First-principles data

H₂O adsorbate on the clean (10-10) surface of ruthenium, molecularly adsorbed at 1.09 per nm² | vdW-DF2 (remark: the same calculation in r2SCAN+rVV10 missed its lab check) | adsorption energy (negative if bound): -0.53 eV
SiH(NMe2)3 adsorbed on hydroxylated anatase TiO2(001), with 4.7 terminal OH per nm², molecularly adsorbed at 0.78 per nm² | RPBE-D3//r²SCAN+rVV10 (remark: not checked against measurements; the real surface's reconstruction is left out; at best metastable, as a reacted form is lower in r2SCAN+rVV10) | adsorption energy (negative if bound): -1.01 eV
AlH(CH3)2 adsorbed on Al-terminated θ-CuAl2(001) precovered with 2.2 acac per nm², 1.83 nm² cell, acac: acetylacetonate | RPBE//rev-vdW-DF2 (remark: the same calculation in rev-vdW-DF2 missed its lab check on clean surfaces; the surface itself rearranges; the layer rearranges into a lower form than its reference) | adsorption energy E_ads (negative = bound): -0.37 eV
MoOI₂ on Mo(110) with 10.7 preadsorbed O atoms per nm², surface cell area 1.12 nm² | rev-vdW-DF2 (remark: this method missed its lab check on clean surfaces; the layer rearranges into a higher form than its reference, and a lower one may exist; an adsorbed state may be short-lived; the layer has a lower arrangement that the search missed) | adsorption energy E_ads (negative = bound): -3.92 eV | weakening of adsorption relative to the clean surface (positive if weaker): 2.32 eV
RuCp2 adsorbed on aminated monoclinic HfO2(001), with 3.8 bridging NH2 and 3.8 bridging OH per nm², coverage 0.95 per nm², intact | RPBE-D3//r²SCAN+rVV10 (remark: not checked against measurements; the surface is metastable, as it has a lower form) | adsorption energy (negative if bound): -0.70 eV
AlMe2Cl adsorbed on α-cristobalite SiO2(101) with 4.9 Si-H per nm², coverage 0.61 per nm², intact | ωB97M-V//r²SCAN+rVV10 (remark: not checked against measurements; counts from the monomer, though the vapour can be largely dimers) | adsorption energy (negative if bound): -0.75 eV
SiH₂Cl₂ adsorbed on the clean In₀.₅Ga₀.₅As(110) surface, molecularly adsorbed at 0.69 per nm² | ωB97M-V//r²SCAN+rVV10 (remark: the same calculation in r2SCAN+rVV10 missed its lab check; the alloy is an ordered stand-in; at best metastable, as a reacted form is lower in r2SCAN+rVV10) | adsorption energy (negative if bound): -0.65 eV
IF5 adsorbed on hydroxylated α-Al2O3(0001), with 15.3 bridging OH per nm², coverage 0.73 per nm², intact | r²SCAN+rVV10 (remark: not checked against measurements) | adsorption energy (negative if bound): -1.33 eV